We ran DFT-PBEsol on CuIn3Sb2Te2 [P-4m2, tetragonal] and found that its calculated energy band gap is 0.0 eV.

When Ga4AlP5 [I-4m2] is calculated with DFT-r2SCAN, the mass per unit volume is 3.772 g/cm3, the mean nearest-neighbour distance is 2.361 Å, the unit cell dimension a is 3.858 Å, the lattice parameter c is 27.26 Å and the mean Ga-site bond distance (CN = 4) is 2.361 Å.

We ran vdW-DF2 on BaCaMg2Bi4 [Imma, orthorhombic] and found that its calculated energy band gap is 0.0 eV.

We ran DFT (LDA) on C7H4Br2S [P21/m] and found that its calculated direct band gap is 1.171 eV.

We ran PBEsol+D3 on LaBi [P4/mmm, tetragonal] (remark: doubtful) and found that its average Fermi velocity is 3.961 10⁵ m/s.

When VTaMoIr [F-43m] is calculated with SCAN, the average DOS within approximately ±0.2 eV of the Fermi level is 0.829 states/eV per atom and the average Fermi velocity is 3.303 10⁵ m/s.

We ran SevenNet-l3i5 (machine-learned potential) on MoPt7 [P-6m2, hexagonal] and found that its volume per atom is 16 Å3/atom.

When Y2BiC2 [I4/mmm, tetragonal] is calculated with DFT-PBEsol, the volume per atom is 20 Å3/atom.

When C14H9I [Pnma, orthorhombic] (under 3 GPa pressure) is calculated with rVV10, the lowest ω_opt(Γ) (< 0 if imaginary) is 22.69 1/cm.

When C14H8Se2 [P21/c, monoclinic] is calculated with rVV10, the electron band mass is 2.11 m_0.

We ran DFT-r2SCAN on ScIrPdB2 [I-4m2] and found that its bulk modulus is 229 GPa.

When Nb5CoZn4 [P4/mmm, tetragonal] is calculated with DFT-PBEsol, the C13 is 140.5 GPa, the C33 is 216.3 GPa, the C44 is 124.9 GPa, the highest spin magnetic moment among all atomic sites is 0.292 μB, the Poisson's ratio (Hill) is 0.320 and the polycrystalline longitudinal elastic wave velocity vl is 5.467 km s⁻¹.

When PbBiAsS5 [P-1] is calculated with DFT-r2SCAN, the formation energy from the elements is -0.3 eV/atom.

When BeMn4Se3Te2 [Imm2, orthorhombic] is calculated with DFT-r2SCAN (remark: not the ground state), the formation energy from the elements is -0.7 eV/atom.

We ran PET-OMAD-S (machine-learned potential) on Sc4BiS3 [I4/mmm, tetragonal] and found that its volume per atom is 20 Å3/atom.

We ran HSE06+D3 on Hf2TeOH2Br2 [Pm, monoclinic] and found that its mass per unit volume is 7.131 g/cm3, its mean nearest-neighbour distance is 2.267 Å, its unit cell dimension a is 5.944 Å, its lattice parameter b is 3.486 Å, its lattice parameter c is 7.617 Å and its conventional unit-cell parameter β is 102.3 degrees.